Computed values

r2SCAN+U predicts that Ra2ScUO6 (radium scandium uranium oxide) (Fm-3m, #225) has a ΔHf of -3.5 eV/atom. r2SCAN+rVV10 predicts that Ta6TeSe2 (C2/m, #12) has a ΔHf of -0.4 eV/atom. r²SCAN gives intermetallic HfMnIn5 (P4/mmm, #123) a ΔHf of -0.1 eV/atom. r2SCAN+U gives VEuSrO2Br2 (I4mm, #107) a ΔHf of -2.5 eV/atom. r²SCAN gives Y2Ga3Ge2 (yttrium gallium germanide) (C2/m, #12) a ΔHf of -0.6 eV/atom. r²SCAN predicts that Ti3Co2Ni (P-3m1) has a ΔHf of -0.4 eV/atom. r²SCAN predicts that intermetallic PtAg2Ga8 (C2/m, #12) has a ΔHf of -0.1 eV/atom. r²SCAN predicts that Ta2Co3 (Fdd2) has a ΔHf of -0.1 eV/atom. r2SCAN+rVV10 predicts that SeF (P1, #1) has a ΔHf of -1.1 eV/atom. r²SCAN gives K2CdHfS4 (potassium cadmium hafnium sulfide) (P2/m, #10) a ΔHf of -1.5 eV/atom. r²SCAN predicts that Ga2O3 (P63/mmc) has a ΔHf of -2.0 eV/atom. When Ga2O3 (monoclinic, C2/m) is measured, the formation enthalpy is -1089.1 kJ/mol, or -2.2576 eV/atom (298 K). r²SCAN gives intermetallic Hf2CuZn3 (Fmmm, #69) a ΔHf of -0.2 eV/atom. r²SCAN predicts that MgGa2HfO6 (magnesium gallium hafnium oxide) (R3, #146) has a ΔHf of -2.7 eV/atom. r²SCAN predicts that ZrTi2Ni4Sb4 (zirconium titanium nickel antimonide) (I-42m, #121) has a ΔHf of -0.7 eV/atom. r²SCAN predicts that intermetallic Mg2Pt9In (P4/mmm, #123) has a ΔHf of -0.6 eV/atom. r²SCAN predicts that K2Li2HfS4 (potassium lithium hafnium sulfide) (C2/m, #12) has a ΔHf of -1.7 eV/atom. r2SCAN+U predicts that Ba2Fe7O18 (barium iron oxide) (P-1, #2) has a ΔHf of -1.5 eV/atom. r²SCAN gives intermetallic Sc3Ir2Ga9 (Immm, #71) a ΔHf of -0.6 eV/atom. r²SCAN gives CsCu2F4 (cesium copper fluoride) (I41/a, #88) a ΔHf of -2.0 eV/atom. r²SCAN gives intermetallic Sc6MgRu5 (Immm, #71) a ΔHf of -0.5 eV/atom. r²SCAN predicts that intermetallic MnIr6Zn (P4/mmm, #123) has a ΔHf of -0.1 eV/atom. r2SCAN+rVV10 gives C8H7BrO4 (P21/c, #14) a ΔHf of -0.4 eV/atom. r2SCAN+U+rVV10 predicts that RbTlV2Cl8 (R-3) has a ΔHf of -1.5 eV/atom. r2SCAN+rVV10 gives Ca2Bi10O17 (Cm) a ΔHf of -1.5 eV/atom. r²SCAN gives intermetallic MoRh2Cu (I4/mmm, #139) a ΔHf of -0.1 eV/atom. r2SCAN+rVV10 gives BiSn4Te5 (bismuth tin telluride) (I4/m, #87) a ΔHf of -0.2 eV/atom. r2SCAN+U gives CaAg2CoF6 (P21/c) a ΔHf of -2.4 eV/atom. r²SCAN predicts that Li3YNp2Se6 (lithium yttrium neptunium selenide) (C2/m, #12) has a ΔHf of -1.8 eV/atom. r²SCAN predicts that AmPdH3 (americium palladium hydride) (Pm-3m, #221) has a ΔHf of -0.5 eV/atom. r²SCAN gives intermetallic Zr4Rh7Ga6 (Im-3m, #229) a ΔHf of -0.8 eV/atom. r2SCAN+U gives Cu2P3O9 (C2/m, #12) a ΔHf of -1.9 eV/atom. r²SCAN predicts that intermetallic Ba2Ni4InSn (P-3m1, #164) has a ΔHf of -0.2 eV/atom.